Computed values

PBEsol+SOC run on USb2 (uranium diantimonide) in Pnma finished: density of states within about 0.4 eV of the Fermi level = 1.880 states/eV per atom, largest spin moment on one atom = 1.650 μB, largest orbital moment on one atom, in size = 2.773 μB [lab value: USb2 (ZrSiS type, P4/nmm): ordered moment = 1.9 μB (for U)]
GGA-PBEsol run on Hf8NiCo3 in P4/mmm finished: density of states within about 0.4 eV of the Fermi level = 1.029 states/eV per atom, spin polarisation near the Fermi level = -8.31 %, largest spin moment on one atom = 0.543 μB
DFT-LDA run on Cu3AgO4 in Cmmm finished: density of states within about 0.4 eV of the Fermi level = 0.562 states/eV per atom
WC run on Zr4HfCrN6 in C2/m finished: density of states within about 0.4 eV of the Fermi level = 0.320 states/eV per atom, spin polarisation near the Fermi level = -14.37 %, largest spin moment on one atom = 1.542 μB
HSE run on Mg2In4AlZnSn4 in I222, under biaxial strain of -0.5% in the (010) plane (remark: doubtful) finished: density of states within about 0.4 eV of the Fermi level = 0.310 states/eV per atom
r²SCAN run on ScZr3Co8 in R3m (remark: doubtful: a missing or small moment may come from starting with too little spin, or none) finished: density of states within about 0.4 eV of the Fermi level = 1.204 states/eV per atom
GGA-PBEsol run on VRhPtPd in P4mm finished: density of states within about 0.4 eV of the Fermi level = 0.978 states/eV per atom
GGA-PBEsol run on Y3P2Bi in P-3m1 finished: density of states within about 0.4 eV of the Fermi level = 0.294 states/eV per atom
r²SCAN run on CrAu5 in C2/m, -1% [001] uniaxial strain finished: density of states within about 0.4 eV of the Fermi level = 0.344 states/eV per atom, largest spin moment on one atom = 3.889 μB
GGA-PBEsol run on CoPd7Pt in Imm2, ferromagnetic (001) sheets with alternating magnetization finished: density of states within about 0.4 eV of the Fermi level = 1.460 states/eV per atom, largest spin moment on one atom = 2.163 μB
SOGGA11 run on Zr4Fe7Ge6 in Im-3m (remark: doubtful) finished: density of states within about 0.4 eV of the Fermi level = 0.900 states/eV per atom, spin polarisation near the Fermi level = -27.58 %, largest spin moment on one atom = 1.240 μB
r2SCAN+D3(BJ) run on ZrSeTe in P3m1 finished: density of states within about 0.4 eV of the Fermi level = 0.177 states/eV per atom, energy relative to the P21/m order = -6.355 meV/atom
HSE06+D3(BJ) run on NbMo3Se6Te2 in P3m1, under biaxial strain of -0.8% in the (0001) plane (remark: doubtful: the average over energy may be far from the value at the Fermi level itself, and can even change the other way) finished: density of states within about 0.4 eV of the Fermi level = 0.200 states/eV per atom
GGA-PBEsol run on spinel nickel cobalt sulphide, under biaxial strain of -2% in the (001) plane finished: density of states within about 0.4 eV of the Fermi level = 0.505 states/eV per atom, energy relative to the unstrained cell = 9.334 meV/atom, mean in-plane stress, positive in tension = -5.356 GPa
HSE run on Co6LiZnGa4 in I4/mmm, under biaxial strain of +0.5% in the (100) plane finished: density of states within about 0.4 eV of the Fermi level = 0.285 states/eV per atom, energy relative to the unstrained cell = 0.618 meV/atom, mean in-plane stress, positive in tension = 1.723 GPa
MVS run on Mg3Cu2Zn2P4 in P-3m1, -2.4% [11-20] uniaxial strain finished: density of states within about 0.4 eV of the Fermi level = 0.042 states/eV per atom
r²SCAN run on CsMnOsO6 in P-31m finished: density of states within about 0.4 eV of the Fermi level = 0.372 states/eV per atom, spin polarisation near the Fermi level = 27.13 %, largest spin moment on one atom = 2.205 μB
HSE run on Ga5AlN3As3 in P3m1 finished: density of states within about 0.4 eV of the Fermi level = 0.068 states/eV per atom
DFT-LDA run on WMoRe2Te8 in Imm2 (remark: doubtful: the average over energy may be far from the value at the Fermi level itself, and can even change the other way) finished: density of states within about 0.4 eV of the Fermi level = 0.549 states/eV per atom
LAK run on HfGa2-type TiAl2, pressure: 5 GPa finished: density of states within about 0.4 eV of the Fermi level = 0.381 states/eV per atom
BEEF-vdW run on MgPd4Zn2Ga in Cmmm finished: density of states within about 0.4 eV of the Fermi level = 0.320 states/eV per atom
GGA-PBEsol run on AgCu2GaTe4 in Fmm2 finished: density of states within about 0.4 eV of the Fermi level = 0.545 states/eV per atom
r2SCAN+rVV10 run on VTi4S6Se4 in P3m1 finished: density of states within about 0.4 eV of the Fermi level = 0.336 states/eV per atom, spin polarisation near the Fermi level = 33.89 %, largest spin moment on one atom = 1.357 μB
rVV10 run on CaBi4O6Br2 in I4/mmm finished: density of states within about 0.4 eV of the Fermi level = 0.202 states/eV per atom, shear modulus (Hill average) = 27.82 GPa, Young's modulus (Hill average) = 69.83 GPa, elastic constant C11 = 123.1 GPa, elastic constant C12 = 69.43 GPa, elastic constant C13 = 24.67 GPa
r2SCAN-L run on TaNi3Si2 in C2/m finished: density of states within about 0.4 eV of the Fermi level = 0.581 states/eV per atom
rev-vdW-DF2 run on B2NAs in P3m1, lattice parameters set to B2NP values finished: density of states within about 0.4 eV of the Fermi level = 0.249 states/eV per atom
optB88-vdW run on NbW3S7Se in P3m1, pressure: 2 GPa finished: density of states within about 0.4 eV of the Fermi level = 0.217 states/eV per atom
HISS run on RhSn4 in P3121, pressure: 0.5 GPa finished: density of states within about 0.4 eV of the Fermi level = 0.228 states/eV per atom
optPBE-vdW run on TiCr2Pd9 in P4/mmm finished: density of states within about 0.4 eV of the Fermi level = 1.005 states/eV per atom, spin polarisation near the Fermi level = 42.88 %, largest spin moment on one atom = 2.996 μB
r²SCAN run on HfTi2Zn2Al2 in Cm, Cm chemical order, 70% hetero-pairs finished: density of states within about 0.4 eV of the Fermi level = 0.684 states/eV per atom, energy relative to the Cmmm order = -0.324 meV/atom
r²SCAN run on Sc8B2N2Se3S in C2/m, lattice parameters set to Sc8C2N2Se3S values finished: density of states within about 0.4 eV of the Fermi level = 0.181 states/eV per atom
r²SCAN run on FeIr2Zn in R-3m, tetrahedral magnetic structure (remark: doubtful) finished: density of states within about 0.4 eV of the Fermi level = 0.615 states/eV per atom, energy relative to the parallel start = 100.9 meV per Fe atom